First-principles data

Q: What does harmonic transition-state theory on r2SCAN+rVV10//rev-vdW-DF2 give for CH3CNCH(a) → CH2CNCH(a) + H(a) on CoSi2(110)-Co/Si (remark: the same calculation in rev-vdW-DF2 missed its lab check on barriers)?
A: The log10 of the forward rate constant in s⁻¹ at 200 °C is 7.0, the log10 of the forward rate constant in s⁻¹ at 300 °C is 8.0, the log10 of the forward rate constant in s⁻¹ at 400 °C is 8.7 and the log10 kb (s⁻¹ per site, unit coverages) at 300 °C is 9.3.

Task: estimate the harmonic transition-state theory on optB88-vdW//rev-vdW-DF2 result for HfNBr3(a) → HfNBr2(a) + Br(a) on HfN(100)-Hf/N (remark: the same calculation in rev-vdW-DF2 missed its lab check on barriers).
Answer: log10 of the forward rate constant in s⁻¹ at 200 °C 7.8, log10 of the forward rate constant in s⁻¹ at 300 °C 8.7, log10 of the forward rate constant in s⁻¹ at 400 °C 9.3 and log10 kb (s⁻¹ per site, unit coverages) at 300 °C 10.6

Q: What does harmonic transition-state theory on rev-vdW-DF2 give for Al(CH3)2Cl2(a) → Al(CH3)2Cl(a) + Cl(a) on the Al-terminated (10-11) face of Ni2Al3 (remark: this method missed its lab check on barriers)?
A: The log10 of the forward rate constant in s⁻¹ at 200 °C is 11.0, the log10 of the forward rate constant in s⁻¹ at 300 °C is 11.2, the log10 of the forward rate constant in s⁻¹ at 400 °C is 11.4 and the log10 kb (s⁻¹ per site, unit coverages) at 300 °C is 9.1.

Q: What does harmonic transition-state theory on RPBE//rev-vdW-DF2 give for the reaction AlH2I* → AlHI* + H* on Al/Cu-terminated η2-CuAl(001) (axes b < c < a) (remark: a lower path, on which other bonds change too, may exist; the barrier may be too low, as DFT didn't follow the whole path)?
A: The log10 of the forward rate constant in s⁻¹ at 200 °C is 3.8, the log10 of the forward rate constant in s⁻¹ at 300 °C is 5.4, the log10 of the forward rate constant in s⁻¹ at 400 °C is 6.6, the log10 kb (s⁻¹ per site, unit coverages) at 300 °C is 7.2 and the reactive sticking coefficient at 300 °C (log10) is 0.0.

Task: estimate the harmonic transition-state theory on optB88-vdW//rev-vdW-DF2 result for the reaction Ir(CH2CHCHCH2)(Cp)* → Ir(CH2CHCCH2)(Cp)* + H* on Ir(111) precovered with 1.9 (Cp) per nm² (A = 1.61 nm²) (remark: the same calculation in rev-vdW-DF2 missed its lab check on clean surfaces' barriers; the layer has a lower arrangement that the search missed; may be too fast, as any rise to the separated fragments isn't counted).
Answer: log10 of the forward rate constant in s⁻¹ at 200 °C 9.4, log10 of the forward rate constant in s⁻¹ at 300 °C 10.0 and log10 of the forward rate constant in s⁻¹ at 400 °C 10.4

Q: What does harmonic transition-state theory on RPBE//rev-vdW-DF2 give for the reaction Rh(Cp)* → Rh(cyclo[CCHCHCHCH])* + H* on Al/Rh-terminated RhAl(110) precovered with 3.0 Cl per nm² (A = 1.01 nm²)?
A: The log10 of the forward rate constant in s⁻¹ at 200 °C is -3.0, the log10 of the forward rate constant in s⁻¹ at 300 °C is -0.3, the log10 of the forward rate constant in s⁻¹ at 400 °C is 1.6 and the log10 kb (s⁻¹ per site, unit coverages) at 300 °C is 6.8.

Q: What does harmonic transition-state theory on rev-vdW-DF2 give for cyclo[C(CHCH2)CH(O)CHCHCH]* + O* → cyclo[C(CHCH)CH(O)CHCHCH]* + OH* on Rh(100) (remark: this method missed its lab check on barriers)?
A: The common logarithm of the rate constant of the forward reaction in s⁻¹ per site, at 200 °C and unit coverages is 0.1, the common logarithm of the rate constant of the forward reaction in s⁻¹ per site, at 300 °C and unit coverages is 2.2, the common logarithm of the rate constant of the forward reaction in s⁻¹ per site, at 400 °C and unit coverages is 3.7 and the log10 kb (s⁻¹ per site, unit coverages) at 300 °C is 2.4.

Task: estimate the harmonic transition-state theory on optB88-vdW//rev-vdW-DF2 result for the reaction TaH3Cp2* + H* → TaH2Cp2* + H2* on N-terminated ε-TaN(10-11) (remark: the same calculation in rev-vdW-DF2 missed its lab check on barriers; an adsorbate's ring lies on the surface, and has nearly left its metal; the barrier may be far too high, as the path may not begin at the reactant's lowest pose; no saddle, and the path may rise further; a reactant or product has no intact minimum).
Answer: common logarithm of the rate constant of the forward reaction in s⁻¹ per site, at 200 °C and unit coverages -16.0, common logarithm of the rate constant of the forward reaction in s⁻¹ per site, at 300 °C and unit coverages -10.6 and common logarithm of the rate constant of the forward reaction in s⁻¹ per site, at 400 °C and unit coverages -6.8

Task: estimate the harmonic transition-state theory on RPBE//rev-vdW-DF2 result for the reaction Si2H6* → 2 SiH3* on Ni/Si-terminated NiSi(111) precovered with 1.9 (Cp) per nm² (A = 1.54 nm²) (remark: only an estimate, as no saddle converged; the reactant is unbound in this method, so this means little).
Answer: log10 of the forward rate constant in s⁻¹ at 200 °C 3.8, log10 of the forward rate constant in s⁻¹ at 300 °C 4.9 and log10 of the forward rate constant in s⁻¹ at 400 °C 5.7

Task: estimate the harmonic transition-state theory on RPBE//rev-vdW-DF2 result for the reaction Co(tmeda)Cl* + AlH3Cl* → CoH(tmeda)Cl* + AlH2Cl* on Al/Co-terminated CoAl(110) (tmeda: tetramethylethylenediamine) (remark: a lower minimum lies just before the saddle; only an estimate, as no saddle converged).
Answer: common logarithm of the rate constant of the forward reaction in s⁻¹ per site, at 200 °C and unit coverages 13.0, common logarithm of the rate constant of the forward reaction in s⁻¹ per site, at 300 °C and unit coverages 13.1 and common logarithm of the rate constant of the forward reaction in s⁻¹ per site, at 400 °C and unit coverages 13.1

Task: estimate the harmonic transition-state theory on optB88-vdW//rev-vdW-DF2 result for the reaction CH3* → CH2* + H* on Si-terminated TaSi2(10-12) precovered with 7.9 CH3 per nm² (A = 1.53 nm²) (remark: the same calculation in rev-vdW-DF2 missed its lab check on clean surfaces' barriers; the surface itself rearranges; the layer rearranges into a higher form than its reference, and a lower one may exist; the layer has a lower arrangement that the search missed).
Answer: log10 of the forward rate constant in s⁻¹ at 200 °C 7.3, log10 of the forward rate constant in s⁻¹ at 300 °C 8.2 and log10 of the forward rate constant in s⁻¹ at 400 °C 8.9

Q: What does harmonic transition-state theory on optB88-vdW//rev-vdW-DF2 give for (CH3)2NNH2* → CH3N(CH2)NH2* + H* on Mo(110) precovered with 3.6 PF3/nm² (A = 1.12 nm²) (remark: the same calculation in rev-vdW-DF2 missed its lab check on clean surfaces' barriers; may be too fast, as any rise to the separated fragments isn't counted)?
A: The log10 of the forward rate constant in s⁻¹ at 200 °C is 6.5, the log10 of the forward rate constant in s⁻¹ at 300 °C is 7.6 and the log10 of the forward rate constant in s⁻¹ at 400 °C is 8.4.

Task: estimate the harmonic transition-state theory on rev-vdW-DF2 result for the reaction Ni(EtCp)* + H* → Ni* + EtCpH* on Al-terminated NiAl(100) (EtCpH: 1-ethylcyclopentadiene) (remark: this method missed its lab check on barriers; the saddle is only one stage's, and another may be higher; DFT didn't follow the whole path; the saddle is mainly another motion than the bond's breaking).
Answer: common logarithm of the rate constant of the forward reaction in s⁻¹ per site, at 200 °C and unit coverages -8.3, common logarithm of the rate constant of the forward reaction in s⁻¹ per site, at 300 °C and unit coverages -4.9, common logarithm of the rate constant of the forward reaction in s⁻¹ per site, at 400 °C and unit coverages -2.6 and log10 kb (s⁻¹ per site, unit coverages) at 300 °C -1.2

Q: What does harmonic transition-state theory on optB88-vdW//rev-vdW-DF2 give for α-H elimination from adsorbed CpRu(CO)2(C2H5) to CpRu(CO)2(CHCH3)* + H* on Ru(10-15) precovered with 8.9 NH/nm² (A = 1.69 nm²) (remark: the same calculation in rev-vdW-DF2 missed its lab check on clean surfaces' barriers; may be too fast, as any rise to the separated fragments isn't counted)?
A: The log10 of the forward rate constant in s⁻¹ at 200 °C is 11.5, the log10 of the forward rate constant in s⁻¹ at 300 °C is 11.7, the log10 of the forward rate constant in s⁻¹ at 400 °C is 11.9 and the log10 of the reactive uptake coefficient at 300 °C, excluding site blocking by the layer is 0.0.

Task: estimate the harmonic transition-state theory on rev-vdW-DF2 result for the reaction AlH(CH3)2* → Al(CH3)2* + H* on Al-terminated Al3Ti(110) precovered with 3.6 N(CH3)2 per nm² (1.4 nm² cell) (remark: this method missed its lab check on clean surfaces' barriers; the layer rearranges into a higher form than its reference, and a lower one may exist; an adsorbed state may be short-lived; it may split as it lands; only an estimate, as no saddle converged).
Answer: log10 of the forward rate constant in s⁻¹ at 200 °C 12.2, log10 of the forward rate constant in s⁻¹ at 300 °C 12.2 and log10 of the forward rate constant in s⁻¹ at 400 °C 12.2

Q: What does harmonic transition-state theory on optB88-vdW//rev-vdW-DF2 give for the reaction Co(CO)3(NO)* → Co(CO)3* + NO* on Co/Si-terminated CoSi(100) precovered with 13.7 Si per nm² (1.17 nm² cell) (remark: the same calculation in rev-vdW-DF2 missed its lab check on clean surfaces' barriers; an adsorbed state may be short-lived; the surface itself rearranges; may be too fast, as any rise to the separated fragments isn't counted)?
A: The log10 of the forward rate constant in s⁻¹ at 200 °C is 10.5, the log10 of the forward rate constant in s⁻¹ at 300 °C is 11.0 and the log10 of the forward rate constant in s⁻¹ at 400 °C is 11.3.

Task: estimate the harmonic transition-state theory on rev-vdW-DF2 result for the reaction Mo(CO)3* → Mo(CO)2* + CO* on Mo/Si-terminated tetragonal MoSi2(110) (remark: this method missed its lab check on barriers; no saddle, and the path may rise further).
Answer: log10 of the forward rate constant in s⁻¹ at 200 °C 7.7, log10 of the forward rate constant in s⁻¹ at 300 °C 8.8, log10 of the forward rate constant in s⁻¹ at 400 °C 9.6 and log10 kb (s⁻¹ per site, unit coverages) at 300 °C 3.1

Task: estimate the harmonic transition-state theory on rev-vdW-DF2 result for the reaction SiH3N(CH3)2* → SiH2N(CH3)2* + H* on Ru/Si-terminated CsCl-type RuSi(110) precovered with 14.4 Si per nm² (A = 0.97 nm²) (remark: this method missed its lab check on clean surfaces' barriers; the surface itself rearranges; may be too fast, as any rise to the separated fragments isn't counted).
Answer: log10 of the forward rate constant in s⁻¹ at 200 °C 4.9, log10 of the forward rate constant in s⁻¹ at 300 °C 6.3, log10 of the forward rate constant in s⁻¹ at 400 °C 7.3 and reactive sticking coefficient at 300 °C (log10) -5.8

Q: What does harmonic transition-state theory on r2SCAN+rVV10//rev-vdW-DF2 give for MoCl4* → MoCl3* + Cl* over Si-terminated Mo3Si(110) in the presence of 7.4 CH3 per nm² (A = 1.35 nm²) (remark: the same calculation in rev-vdW-DF2 missed its lab check on clean surfaces' barriers; the layer has a lower arrangement that the search missed; the layer rearranges into a higher form than its reference, and a lower one may exist; may be too fast, as any rise to the separated fragments isn't counted)?
A: The log10 of the forward rate constant in s⁻¹ at 200 °C is -4.3, the log10 of the forward rate constant in s⁻¹ at 300 °C is -1.9, the log10 of the forward rate constant in s⁻¹ at 400 °C is -0.3 and the log10 of the reactive uptake coefficient at 300 °C, excluding site blocking by the layer is -15.0.

Q: What does harmonic transition-state theory on r2SCAN+rVV10//rev-vdW-DF2 give for the reaction Si2Cl6* → 2 SiCl3* on Ni-terminated δ-Ni2Si(100) (axes b < a < c) precovered with 22.9 Ni per nm² (A = 1.05 nm²) (remark: the same calculation in rev-vdW-DF2 missed its lab check on clean surfaces' barriers; may include the slab's own magnetism; the path may rise further; only an estimate, as no saddle converged; may be too fast, as any rise to the separated fragments isn't counted; further bonds break past the saddle)?
A: The log10 of the forward rate constant in s⁻¹ at 200 °C is 7.9, the log10 of the forward rate constant in s⁻¹ at 300 °C is 8.7, the log10 of the forward rate constant in s⁻¹ at 400 °C is 9.2 and the reactive sticking coefficient at 300 °C (log10) is 0.0.

Task: estimate the harmonic transition-state theory on r2SCAN+rVV10//rev-vdW-DF2 result for the reaction SiH3CH3* → CH3* + SiH3* on Si-terminated NiSi2(111) precovered with 5.2 CH3 per nm² (A = 1.15 nm²) (remark: the same calculation in rev-vdW-DF2 missed its lab check on clean surfaces' barriers).
Answer: log10 of the forward rate constant in s⁻¹ at 200 °C -8.0, log10 of the forward rate constant in s⁻¹ at 300 °C -4.7, log10 of the forward rate constant in s⁻¹ at 400 °C -2.3, log10 kb (s⁻¹ per site, unit coverages) at 300 °C -8.3 and log10 of the reactive uptake coefficient at 300 °C, excluding site blocking by the layer -17.3

Q: What does harmonic transition-state theory on RPBE//rev-vdW-DF2 give for the reaction SiHCl3* → SiHCl2* + Cl* on Si-terminated MnP-type RhSi(011) (axes b < a < c) precovered with 3.8 CH2CHCH2 per nm² (A = 1.58 nm²) (remark: the layer has a lower arrangement that the search missed; the layer rearranges into a higher form than its reference, and a lower one may exist; the saddle is mainly another motion than the bond's breaking; may be too fast, as any rise to the separated fragments isn't counted; further bonds break past the saddle)?
A: The log10 of the forward rate constant in s⁻¹ at 200 °C is 2.2, the log10 of the forward rate constant in s⁻¹ at 300 °C is 3.9 and the log10 of the forward rate constant in s⁻¹ at 400 °C is 5.1.

Q: What does harmonic transition-state theory on r2SCAN+rVV10//rev-vdW-DF2 give for the surface reaction cyclo[C(CH3)(SiI3)CHCHCHCH]* → cyclo[C(CH3)(SiI2)CHCHCHCH]* + I* over the Si-terminated (210) facet of HfSi (axes b < c < a) (remark: the same calculation in rev-vdW-DF2 missed its lab check on barriers; an adsorbate has partly split; the barrier may be too low, as DFT didn't follow the whole path; it probably has a faster way to split)?
A: The log10 of the forward rate constant in s⁻¹ at 200 °C is 12.3, the log10 of the forward rate constant in s⁻¹ at 300 °C is 12.3 and the log10 of the forward rate constant in s⁻¹ at 400 °C is 12.3.

Task: estimate the harmonic transition-state theory on RPBE//rev-vdW-DF2 result for the reaction SiH4* → SiH3* + H* on Si-terminated IrSi(011) (axes b < a < c) precovered with 4.4 PF3 per nm² (1.57 nm² cell) (remark: the saddle is mainly another motion than the bond's breaking; the reactant is unbound in this method, so this means little).
Answer: log10 of the forward rate constant in s⁻¹ at 200 °C 5.1, log10 of the forward rate constant in s⁻¹ at 300 °C 6.2 and log10 of the forward rate constant in s⁻¹ at 400 °C 6.9

Task: estimate the harmonic transition-state theory on optB88-vdW//rev-vdW-DF2 result for the acac-release step SiHOC(CH3)(CHC(CH3)(O))* ⟶ acac* + SiH* at the Pt(111) surface (acac: acetylacetonate) (remark: the same calculation in rev-vdW-DF2 missed its lab check on barriers).
Answer: log10 of the forward rate constant in s⁻¹ at 200 °C 3.8, log10 of the forward rate constant in s⁻¹ at 300 °C 5.6, log10 of the forward rate constant in s⁻¹ at 400 °C 6.8 and log10 kb (s⁻¹ per site, unit coverages) at 300 °C 12.0

Q: What does harmonic transition-state theory on RPBE//rev-vdW-DF2 give for the surface reaction SiCl2F_ads → SiCl2_ads + F_ads on C54-type TiSi2(131) terminated by both Si and Ti atoms (axis convention a < b < c) (remark: no saddle, as the path falls straight to the products; further bonds break past the saddle)?
A: The log10 of the forward rate constant in s⁻¹ at 200 °C is 11.5, the log10 of the forward rate constant in s⁻¹ at 300 °C is 11.8, the log10 of the forward rate constant in s⁻¹ at 400 °C is 11.9 and the log10 kb (s⁻¹ per site, unit coverages) at 300 °C is 4.0.

Task: estimate the harmonic transition-state theory on r2SCAN+rVV10//rev-vdW-DF2 result for the reaction SiHCl3* → SiHCl2* + Cl* on Si-terminated PtSi(011) (axes b < a < c) precovered with 3.8 CH3 per nm² (A = 1.58 nm²) (remark: the same calculation in rev-vdW-DF2 missed its lab check on clean surfaces' barriers; the saddle is mainly another motion than the bond's breaking).
Answer: log10 of the forward rate constant in s⁻¹ at 200 °C 6.7, log10 of the forward rate constant in s⁻¹ at 300 °C 7.6, log10 of the forward rate constant in s⁻¹ at 400 °C 8.2, log10 kb (s⁻¹ per site, unit coverages) at 300 °C -6.4 and log10 of the reactive uptake coefficient at 300 °C, excluding site blocking by the layer -4.2

Q: What does harmonic transition-state theory on RPBE//rev-vdW-DF2 give for H transfer to the surface (Nb(CH3)3Cl2* → Nb(CH2)(CH3)2Cl2* + H*) on the Si-terminated NbSi2(10-12) slab with a preadsorbed I layer of 5.2 atoms nm⁻² (A = 1.53 nm²) (remark: may be too fast, as any rise to the separated fragments isn't counted; the reactant is unbound in this method, so this means little)?
A: The log10 of the forward rate constant in s⁻¹ at 200 °C is -7.8, the log10 of the forward rate constant in s⁻¹ at 300 °C is -4.5 and the log10 of the forward rate constant in s⁻¹ at 400 °C is -2.2.

Q: What does harmonic transition-state theory on RPBE//rev-vdW-DF2 give for the reaction Ru(Me-amd)2* → Ru(Me-amd)* + Me-amd* on Al/Ru-terminated RuAl(110) (Me-amd: N,N'-dimethylacetamidinate) (remark: the barrier may be far too high, as the path may not begin at the reactant's lowest pose)?
A: The log10 of the forward rate constant in s⁻¹ at 200 °C is -4.1, the log10 of the forward rate constant in s⁻¹ at 300 °C is -0.9, the log10 of the forward rate constant in s⁻¹ at 400 °C is 1.3 and the log10 kb (s⁻¹ per site, unit coverages) at 300 °C is -9.3.

Task: estimate the harmonic transition-state theory on r2SCAN+rVV10//rev-vdW-DF2 result for the reaction Al(CH3O)* → Al* + CH3O* on Al-terminated D023-ZrAl3(110) (remark: the same calculation in rev-vdW-DF2 missed its lab check on barriers; the barrier may be far too high, as the top wasn't joined to the reactant; no saddle, as the path falls straight to the products).
Answer: log10 of the forward rate constant in s⁻¹ at 200 °C 8.7, log10 of the forward rate constant in s⁻¹ at 300 °C 9.5, log10 of the forward rate constant in s⁻¹ at 400 °C 10.0 and log10 kb (s⁻¹ per site, unit coverages) at 300 °C 5.0